{"compound": "vacuum-separated Hf0.5Zr0.5O2 (101) slab containing 6 cation planes and constructed from the tetragonal structure (space group P42/nmc)", "system": "indexing cell 3.6 × 3.6 × 5.2 Å, Hf–Zr alternating-plane order, bare faces, 2 Sc-for-Hf and 1 O vacancy per 45 Å² cell, dopants in the second cation layer from the surface", "method": "PBEsol on r²SCAN+rVV10 geometries", "remark": "not checked against measurements; the doped film is only metastable", "Sc dopant solution energy vs. bixbyite Sc2O3 taken in and monoclinic HfO2 expelled [eV per Sc]": -0.134, "change in vacuum-level offset upon doping (face nearer the dopants minus far face) [eV]": -0.88}
{"compound": "SiO2/4H-SiC (polar faces)", "system": "Si atom (bonded to 3 C at 1.86 to 1.88 Å; 2.7 Å from the defect's centre; 0.9 Å into the 4H-SiC from the interface at the Si face (0001) of 4H-SiC) at interstitial H (charge 0; spin moment 1 μB; 1.2 Å into the amorphous SiO2 from the interface at the Si face (0001) of 4H-SiC) in a stack", "method": "r²SCAN ΔSCF on HSE06 geometries", "remark": "atoms' shifts narrowly missed their lab check; one small model of the interface; the mean of any spin-split line; the frozen core made Si's shifts 12% too large in test molecules", "Si 2p CLS vs. the mean BE inside defect-free 4H-SiC [eV]": -0.48}
{"compound": "anatase TiO2(001) with a terminal hydroxyl coverage of 4.7 OH/nm²", "system": "reaction O-Ti(NEtMe)3* + H2O → O-Ti(NEtMe)2(OH)* + HNEtMe (co-reactant's ligand exchange; following O-H* + Ti(NEtMe)4 → O-Ti(NEtMe)3* + HNEtMe; the grafted Ti is bonded to one O of the surface), A = 1.28 nm² per surface cell", "method": "HSE06-D3(BJ)//r²SCAN+rVV10", "remark": "r2SCAN+rVV10 missed its lab check on barriers; a barrierless path may exist; a higher saddle may lie on the way; the saddle covers only a later part of the step; the saddle covers only part of the step; the starting surface has a lower form", "reverse barrier relative to an intermediate state [eV]": 0.19}
{"compound": "free pair of neutral scandium and lanthanum atoms", "system": "lowest-energy state found, zero impact parameter, as a function of c.m. collision energy", "method": "scalar-relativistic CCSD(T)", "remark": "not checked against measurements", "distance of closest approach at 1 eV [Å]": 2.049, "distance of closest approach at 3 eV [Å]": 1.924, "distance of closest approach at 10 eV [Å]": 1.709, "distance of closest approach at 100 eV [Å]": 1.135, "distance of closest approach at 300 eV [Å]": 0.868, "distance of closest approach at 1000 eV [Å]": 0.611}
{"compound": "Mo at the Cu(111)/N-terminated wurtzite AlN(000-1) coincidence interface", "system": "on the most loosely packed Cu site, 0.72 nm²/solute, 13:9 matched surface cells, rotated 13.9°, AlN strained by -2.2%/-2.2%", "method": "DFT-r2SCAN", "remark": "not checked against measurements; an idealized interface, with no sites tried inside the AlN; the cell's two interfaces act on each other across the thin layer", "solute segregation energy, referenced to a substitutional site in bulk Cu (negative values favour segregation) [eV]": -0.38}
{"compound": "Ni3Sn4", "space_group": "C2/m", "system": "Ni3Sn4-type structure, axes b < c < a, β = 105°, in shear on (001) along [010], other stresses relaxed", "method": "DFT-r2SCAN", "bond length d of the most stretched Ni–Ni pair at a shear strain of 16.3% [Å]": 2.959, "bond length d of the most stretched Ni–Ni pair at a shear strain of 17% [Å]": 2.989, "bond length d of the most stretched Ni–Ni pair at a shear strain of 17.5% [Å]": 3.043, "bond length d of the most stretched Ni–Ni pair at a shear strain of 17.9% [Å]": 3.112, "bond length d of the most stretched Ni–Ni pair at a shear strain of 18.4% [Å]": 3.490, "bond length d of the most stretched Ni–Ni pair at a shear strain of 19.2% [Å]": 3.707}
{"compound": "reaction Ir(cyclo[CCHCHCHCH])(CO)2* → Ir(CO)2* + cyclo[CCHCHCHCH]* on Si-terminated IrSi(011) (axes b < a < c)", "method": "harmonic transition-state theory on r²SCAN+rVV10//rev-vdW-DF2", "remark": "the same calculation in rev-vdW-DF2 missed its lab check on barriers; an adsorbate's ring lies on the surface, and has nearly left its metal", "log₁₀ of the forward rate constant kf (s⁻¹) at 200 °C": 4.5, "log₁₀ of the forward rate constant kf (s⁻¹) at 300 °C": 6.1, "log₁₀ of the forward rate constant kf (s⁻¹) at 400 °C": 7.3}
{"compound": "diamond (carbon)", "system": "substitutional N complexed with substitutional O (NC–OC), q = 0, S = 1/2, approximate Cs symmetry", "method": "PBEsol on HSE06 geometries", "total spin population on the C atoms [electrons]": 0.89, "total spin population on the N atoms [electrons]": 0.01, "total spin population on the O atoms [electrons]": 0.11}
{"compound": "reconstructed variant of F-bearing amorphous SiO2", "system": "one impact of a neutral 25 eV Ar atom, normal incidence at 0 K, aimed 0.1 Å off the highest Si, the path missing an F 0.8 Å above the top by 0.89 Å and an Si 0.4 Å below the top by 0.10 Å, z measured downward from the host's highest atom, negative above it", "method": "r²SCAN molecular dynamics", "remark": "one trajectory, not a mean; a learned potential made the glass", "total kinetic energy of the slab atoms after 42.8 fs [eV]": 11.90, "total kinetic energy of the slab atoms after 62.5 fs [eV]": 10.17, "total kinetic energy of the slab atoms after 80.1 fs [eV]": 10.01, "total kinetic energy of the slab atoms after 97.7 fs [eV]": 9.64, "total kinetic energy of the slab atoms after 140.2 fs [eV]": 6.65, "total kinetic energy of the slab atoms after 181.2 fs [eV]": 8.01}
{"compound": "(111) face of bare palladium", "system": "ordered monolayer of the amine C8H19N (R-NH2 → RNH2*, R = octyl), 5.09 × 10¹⁴ molecules/cm², 1 per cell", "method": "r²SCAN+rVV10 on rev-vdW-DF2 geometries", "remark": "not checked against measurements; r2SCAN+rVV10's magnetism here may be an artefact", "average reaction energy per adsorbate (uncoated surface and gas as reference, negative = favourable) [eV]": -1.52, "bare-substrate work function [eV]": 5.34}
{"compound": "β-gallia", "space_group": "C2/m, #12", "system": "Bi atom occupying a Ga lattice site (BiGa), charge +1, spin 1/2, on the Ga site with 6 O at a mean 2.00 Å, about Cs symmetry, nucleus: Bi with 6 O at 2.14 to 2.25 Å, part of the defect and with the most spin", "method": "DFT-HSE06", "remark": "the isotropic part lacks core polarization", "smallest-magnitude principal value of the ²⁰⁹Bi hyperfine tensor [MHz]": 29922, "²⁰⁹Bi hyperfine tensor eigenvalue middle in magnitude [MHz]": 29947, "largest-magnitude principal value of the ²⁰⁹Bi hyperfine tensor [MHz]": 29955}
{"compound": "gaseous TaF2", "system": "name: tantalum difluoride", "method": "G0W0@ωB97X-D3(BJ)//ωB97X-D3(BJ)", "remark": "not checked against measurements; a ground state's spin is unsure", "electron binding energy of occupied level 7, numbered downward from the highest with degenerate levels taken together [eV]": 36.4}
{"compound": "amorphous indium gallium zinc oxide with an atomic ratio of In:Ga:Zn = 1:1:2", "system": "O atom (of a hydroxyl; neighbours Ga at 2.07 Å (which has 5 O), In at 2.12 Å (4 O); H at 0.979 Å; 0.98 Å from the defect) at interstitial H (charge +1; as a hydroxyl; nearest metals Ga at 2.5 Å, In at 2.6 Å, In at 2.7 Å, Ga at 2.9 Å and Zn at 3.0 Å)", "method": "DFT-r2SCAN", "remark": "such values missed their lab check; a learned potential made the glass; the sign means little, as η is near 1", "¹⁷O quadrupolar coupling constant C_Q [MHz]": -5.80, "quadrupolar asymmetry": 0.92}
{"compound": "otherwise adsorbate-free Si(001)(2×1)", "system": "band of the bend of SiH bonded to two Si and Sn (the lower in wavenumber of 2 such; one mode per cell) at the reacting site before the step H* + H* → H2(g) (at the two atoms of one dimer (Si-H and Sn-H)), in-plane cell area of 2.4 nm²", "method": "DFT-PBEsol", "harmonic normal-mode frequency [cm^-1]": 540}
{"compound": "hydroxylated α-Al2O3(0001) surface with 15.3 bridging OH groups per nm²", "system": "N atom (in a molecule with no bond to the surface; bonded to C and W; one of 2 alike) of intact adsorbed W(NtBu)2(NMe2)2, θ = 0.73 nm⁻²", "method": "HSE06 ΔSCF on r²SCAN+rVV10 geometries", "remark": "not checked against measurements", "core-level N 1s binding-energy shift (relative to N bonded to C and W in gaseous W(NtBu)2(NMe2)2) [eV]": -0.61}
{"compound": "reaction Si(CH3)3(OCH(CH2N(CH3)2)(CH3))* → Si(CH3)2(OCH(CH2N(CH3)2)(CH3))* + CH3* on Ni(111)", "method": "r²SCAN+rVV10//rev-vdW-DF2", "remark": "the same calculation in rev-vdW-DF2 missed its lab check", "activation energy from the adsorbed reactant [eV]": 1.82, "apparent activation energy relative to the gas-phase reactant [eV]": 0.06}